- V2AlC MAX phase in P63/mmc: DFT-r2SCAN Im ε_inter at ħω = 3 eV 16, Im ε_inter at ħω = 5 eV 13
- MgCo2Ga2 in P4/mbm: DFT-r2SCAN Im ε_inter at ħω = 0.5 eV 29, Im ε_inter at ħω = 0.75 eV 26, Im ε_inter at ħω = 1 eV 28, Im ε_inter at ħω = 1.25 eV 34, Im ε_inter at ħω = 1.5 eV 30, Im ε_inter at ħω = 2 eV 22